DFT results

At the r²SCAN+rVV10 shifted to the HSE06 gap level, SmSBr [Pmmn] (remark: 4f levels left out) shows a photon energy hν at the 1 per micron onset of direct absorption of 3.95 eV, a theoretical E_onset − E_g of 0.26 eV, a photon energy hν at the 10 per micron onset of direct absorption of 4.23 eV, an α at 589 nm (direct transitions only) of 0.00 per μm and an ideal solar conversion efficiency of a 0.5 micron thick PV cell without phonon-assisted absorption of 0.1 %.
At the r²SCAN+rVV10 shifted to the HSE06 gap level, PbTmInBr6 [P-31c] (remark: 4f levels left out) shows a photon energy hν at the 1 per micron onset of direct absorption of 3.83 eV, a theoretical E_onset − E_g of 0.05 eV, a photon energy hν at the 10 per micron onset of direct absorption of 4.06 eV, an α at 589 nm (direct transitions only) of 0.00 per μm and an ideal solar conversion efficiency of a 0.5 micron thick PV cell without phonon-assisted absorption of 0.2 %.
At the r²SCAN shifted to the HSE06 gap level, BaGa2O(BO3)2 [R32] shows a photon energy hν at the 1 per micron onset of direct absorption of 5.84 eV, a theoretical E_onset − E_g of 0.11 eV, a photon energy hν at the 10 per micron onset of direct absorption of 7.41 eV, an α at 589 nm (direct transitions only) of 0.00 per μm and an ideal solar conversion efficiency of a 0.5 micron thick PV cell without phonon-assisted absorption of 0.0 %.
At the r²SCAN+U+rVV10 shifted to the HSE06 gap level, FeIBr [P-1] shows a photon energy hν at the 1 per micron onset of direct absorption of 3.16 eV, a theoretical E_onset − E_g of 0.06 eV, a photon energy hν at the 10 per micron onset of direct absorption of 3.89 eV, an α at 589 nm (direct transitions only) of 0.00 per μm and an ideal solar conversion efficiency of a 0.5 micron thick PV cell without phonon-assisted absorption of 2.7 %.
According to r²SCAN shifted to the HSE06 gap, BaTa2O3(PO4)2 [R-3m] has a photon energy hν at the 1 per micron onset of direct absorption of 4.58 eV, a theoretical E_onset − E_g of 0.23 eV, a photon energy hν at the 10 per micron onset of direct absorption of 5.13 eV, an α at 589 nm (direct transitions only) of 0.00 per μm and an ideal solar conversion efficiency of a 0.5 micron thick PV cell without phonon-assisted absorption of 0.0 %.
At the r²SCAN shifted to the HSE06 gap level, Bi3TaO7 [C2221] shows a photon energy hν at the 1 per micron onset of direct absorption of 3.71 eV, a theoretical E_onset − E_g of 0.31 eV, a photon energy hν at the 10 per micron onset of direct absorption of 3.95 eV, an α at 589 nm (direct transitions only) of 0.00 per μm and an ideal solar conversion efficiency of a 0.5 micron thick PV cell without phonon-assisted absorption of 0.6 %.
At the r²SCAN shifted to the HSE06 gap level, hexagonal rubidium zinc fluoride shows a photon energy hν at the 1 per micron onset of direct absorption of 7.97 eV, a theoretical E_onset − E_g of 1.23 eV, a photon energy hν at the 10 per micron onset of direct absorption of 8.35 eV, an α at 589 nm (direct transitions only) of 0.00 per μm and an ideal solar conversion efficiency of a 0.5 micron thick PV cell without phonon-assisted absorption of 0.0 %.
At the r²SCAN+rVV10 shifted to the HSE06 gap level, Rb3SmEr2S6 [C2/m] (remark: 4f levels left out) shows a photon energy hν at the 1 per micron onset of direct absorption of 3.84 eV, a theoretical E_onset − E_g of 0.65 eV, a photon energy hν at the 10 per micron onset of direct absorption of 3.92 eV, an α at 589 nm (direct transitions only) of 0.00 per μm and an ideal solar conversion efficiency of a 0.5 micron thick PV cell without phonon-assisted absorption of 0.2 %.
According to r²SCAN+rVV10 shifted to the HSE06 gap, alpha-zirconium nitride bromide has a photon energy hν at the 1 per micron onset of direct absorption of 2.89 eV, a theoretical E_onset − E_g of 0.00 eV, a photon energy hν at the 10 per micron onset of direct absorption of 4.32 eV, an α at 589 nm (direct transitions only) of 0.00 per μm and an ideal solar conversion efficiency of a 0.5 micron thick PV cell without phonon-assisted absorption of 5.8 %.
According to r²SCAN+U shifted to the HSE06 gap, LiSrLa3MnO8 [Amm2] has a photon energy hν at the 1 per micron onset of direct absorption of 3.79 eV, a theoretical E_onset − E_g of 0.19 eV, a photon energy hν at the 10 per micron onset of direct absorption of 4.65 eV, an α at 589 nm (direct transitions only) of 0.00 per μm and an ideal solar conversion efficiency of a 0.5 micron thick PV cell without phonon-assisted absorption of 0.4 %.
At the r²SCAN+U shifted to the HSE06 gap level, Ba4Mn3O10 [Cmce] shows a photon energy hν at the 1 per micron onset of direct absorption of 3.68 eV, a theoretical E_onset − E_g of 0.02 eV, a photon energy hν at the 10 per micron onset of direct absorption of 3.89 eV, an α at 589 nm (direct transitions only) of 0.00 per μm and an ideal solar conversion efficiency of a 0.5 micron thick PV cell without phonon-assisted absorption of 0.6 %.
At the r²SCAN+rVV10 shifted to the HSE06 gap level, YbOBr (ytterbium oxybromide) [P4/nmm] shows a photon energy hν at the 1 per micron onset of direct absorption of 3.62 eV, a theoretical E_onset − E_g of 0.00 eV, a photon energy hν at the 10 per micron onset of direct absorption of 3.63 eV, an α at 589 nm (direct transitions only) of 0.00 per μm and an ideal solar conversion efficiency of a 0.5 micron thick PV cell without phonon-assisted absorption of 0.8 %.
According to r²SCAN shifted to the HSE06 gap, Fr2PaF6 [P-3m1] has a photon energy hν at the 1 per micron onset of direct absorption of 4.29 eV, a theoretical E_onset − E_g of 1.22 eV, a photon energy hν at the 10 per micron onset of direct absorption of 5.03 eV, an α at 589 nm (direct transitions only) of 0.00 per μm and an ideal solar conversion efficiency of a 0.5 micron thick PV cell without phonon-assisted absorption of 0.4 %.
According to r²SCAN shifted to the HSE06 gap, NaCuMgSe2 [P2/c] has a photon energy hν at the 1 per micron onset of direct absorption of 3.61 eV, a theoretical E_onset − E_g of 0.50 eV, a photon energy hν at the 10 per micron onset of direct absorption of 3.88 eV, an α at 589 nm (direct transitions only) of 0.00 per μm and an ideal solar conversion efficiency of a 0.5 micron thick PV cell without phonon-assisted absorption of 0.8 %.
According to r²SCAN+U shifted to the HSE06 gap, Na3CoO3 [P-1] has a photon energy hν at the 1 per micron onset of direct absorption of 3.65 eV, a theoretical E_onset − E_g of 0.15 eV, a photon energy hν at the 10 per micron onset of direct absorption of 3.85 eV, an α at 589 nm (direct transitions only) of 0.00 per μm and an ideal solar conversion efficiency of a 0.5 micron thick PV cell without phonon-assisted absorption of 0.8 %.
According to r²SCAN+rVV10 shifted to the HSE06 gap, C2H3MnN9O [P21/c] has a photon energy hν at the 1 per micron onset of direct absorption of 4.56 eV, a theoretical E_onset − E_g of 0.07 eV, a photon energy hν at the 10 per micron onset of direct absorption of 5.19 eV, an α at 589 nm (direct transitions only) of 0.00 per μm and an ideal solar conversion efficiency of a 0.5 micron thick PV cell without phonon-assisted absorption of 0.0 %.